Simulation summary

[ωB97M-V/C-PCM//B3LYP-D4] process H2O + GeH2F(SiH3) → GeH2F(OH) + SiH4 in the aqueous phase, undissociated species, c = 1 mol/L, pure H2O as implicit solvent only (remark: checked against only a few measurements): ΔG of reaction (25 °C) = -35.1 kJ/mol
[ωB97M-V/SMD//B3LYP-D4] process Si(NH2)2(NHSiH3)2 + H2O2 → NH3 + Si(NH2)(OOH)(NHSiH3)2 in the aqueous phase, undissociated species, c = 1 mol/L, pure H2O as implicit solvent only (remark: checked against only a few measurements): ΔG of reaction (25 °C) = -34.4 kJ/mol, electronic reaction energy ΔE = -34.2 kJ/mol
[DLPNO-CCSD(T)/CBS//B3LYP-D4 plus ωB97M-V/SMD solvation] aqueous reaction C2H8O2Si2 (SMILES C[Si]1(C)O[SiH2]O1) + HF → SiF(CH3)2(OSiH2OH), undissociated species, c = 1 mol/L, pure H2O as implicit solvent only (remark: checked against only a few measurements; the continuum hydrates HF too weakly): ΔG of reaction (25 °C) = -119.0 kJ/mol
[ωB97M-V/C-PCM//B3LYP-D4] aqueous-phase reaction of H3PO4 with Ti(OH)3(NHTiF3) to form TiF3(OP(O)(OH)2) and Ti(OH)3(NH2), undissociated species, c = 1 mol/L, pure H2O as implicit solvent only (remark: checked against only a few measurements): ΔG of reaction (25 °C) = -61.2 kJ/mol
[r²SCAN-D4/SMD//B3LYP-D4] process S(O)2(OH)(OOH) + GeH3(GeH3) → H2SO4 + GeH3(OGeH3) in the aqueous phase, undissociated species, c = 1 mol/L, pure H2O as implicit solvent only (remark: checked against only a few measurements): ΔG of reaction (25 °C) = -353.8 kJ/mol
[ωB97M-V/SMD//B3LYP-D4] process H2O + Ge(GeH3)3(OGeH3) → GeH4 + Ge(OH)(GeH3)2(OGeH3) in the aqueous phase, undissociated species, c = 1 mol/L, pure H2O as implicit solvent only (remark: checked against only a few measurements): ΔG of reaction (25 °C) = -12.9 kJ/mol, electronic reaction energy ΔE = 7.1 kJ/mol
[r²SCAN-D4/SMD//B3LYP-D4] the aqueous reaction H3PO4 + Mo(O)2(OH)(NHMo(O)2(OH)) → P(O)(OH)2(OMo(O)2(OH)) + Mo(O)2(OH)(NH2), undissociated molecules at 1 mol/L in pure water, no explicit solvent (remark: checked against only a few measurements): ΔG of reaction (25 °C) = -56.5 kJ/mol
[LC-ωPBE-D3(BJ)/SMD//B3LYP-D4] process H2O2 + Al(OH)2(NH2)(H2O) → Al(OH)2(ONH2)(H2O) + H2O in the aqueous phase, undissociated species, c = 1 mol/L, pure H2O as implicit solvent only (remark: checked against only a few measurements): ΔG of reaction (25 °C) = -94.6 kJ/mol
[PBE0-D3(BJ)/SMD//B3LYP-D4] the aqueous reaction SiF(OH)2(CH3) + H2O2 → SiF(OH)2(OCH3) + H2O, undissociated molecules at 1 mol/L in pure water, no explicit solvent (remark: checked against only a few measurements): ΔG of reaction (25 °C) = -314.7 kJ/mol
[ωB97M-V/C-PCM//B3LYP-D4] process SiF3(SiH3) + S(O)2(OH)(OOH) → SiF3(OSiH3) + H2SO4 in the aqueous phase, undissociated species, c = 1 mol/L, pure H2O as implicit solvent only (remark: checked against only a few measurements): ΔG of reaction (25 °C) = -557.9 kJ/mol
[PBE0-D3(BJ)/SMD//B3LYP-D4] the aqueous reaction H2O2 + Sc(OH)2(NHScCl2(H2O))(H2O) → ScCl2(OOH)(H2O) + Sc(OH)2(NH2)(H2O), undissociated molecules at 1 mol/L in pure water, no explicit solvent (remark: checked against only a few measurements): ΔG of reaction (25 °C) = -52.3 kJ/mol
[ωB97M-V/SMD//B3LYP-D4] process SiH3(CH3) + H2O → SiH2(OH)(CH3) + H2 in the aqueous phase, undissociated species, c = 1 mol/L, pure H2O as implicit solvent only (remark: checked against only a few measurements): ΔG of reaction (25 °C) = -65.9 kJ/mol, electronic reaction energy ΔE = -52.8 kJ/mol
[r²SCAN-D4/SMD//B3LYP-D4] forward reaction of the aqueous equilibrium H2O2 + [SiF3(SiH2BH3)]⁻ ⇌ H2O + [SiF3(OSiH2BH3)]⁻, undissociated species, c = 1 mol/L, pure H2O as implicit solvent only (remark: checked against only a few measurements): ΔG of reaction (25 °C) = -518.1 kJ/mol
[r²SCAN-D4/SMD//B3LYP-D4] aqueous-phase reaction of Si(OH)2(OSiH3)(CH2NH2) with H3PO4 to form Si(OH)2(CH2NH2)(OP(O)(OH)2) and SiH3(OH), undissociated species, c = 1 mol/L, pure H2O as implicit solvent only (remark: checked against only a few measurements): ΔG of reaction (25 °C) = -57.5 kJ/mol
[LC-ωPBE-D3(BJ)/SMD//B3LYP-D4] reaction SiF3(Si(GeH3)3) + H2O → SiF3(OH) + SiH(GeH3)3 in aqueous solution, undissociated species, c = 1 mol/L, pure H2O as implicit solvent only (remark: checked against only a few measurements): ΔG of reaction (25 °C) = -88.1 kJ/mol
[PBE0-D3(BJ)/SMD//B3LYP-D4] HF(aq) + Al(OH)2(NHAlCl2(H2O))(H2O)(aq) → Al(OH)2(NH2)(H2O)(aq) + AlFCl2(H2O)(aq), undissociated species, c = 1 mol/L, pure H2O as implicit solvent only (remark: checked against only a few measurements; the continuum hydrates HF too weakly): ΔG of reaction (25 °C) = -70.2 kJ/mol
[ωB97M-V/C-PCM//B3LYP-D4] process SiF2(CH3)(OSiH3) + HF → SiF3(CH3) + SiH3(OH) in the aqueous phase, undissociated species, c = 1 mol/L, pure H2O as implicit solvent only (remark: checked against only a few measurements): ΔG of reaction (25 °C) = -18.6 kJ/mol
[r²SCAN-D4/SMD//B3LYP-D4] process SiF2(NH2)(NHSiH3) + H2O2 → SiH3(NH2) + SiF2(NH2)(OOH) in the aqueous phase, undissociated species, c = 1 mol/L, pure H2O as implicit solvent only (remark: checked against only a few measurements): ΔG of reaction (25 °C) = -9.2 kJ/mol